First-principles data

Al_Cu at the (101)[010] symmetric tilt grain boundary in θ-CuAl2, Γ = 1/0.92 nm⁻² (antisite atoms); r²SCAN (remark: not checked against measurements; a lower structure of the clean boundary exists); ΔE_seg for the lowest-energy segregation site, bulk CuAl2 substitutional reference (negative = attractive) -0.02 eV
gas-phase dissociation AlCl2(OPh) → AlCl(OPh) + Cl; PBE0-D3(BJ)//ωB97X-D3(BJ) (remark: not checked against measurements); D_0 4.87 eV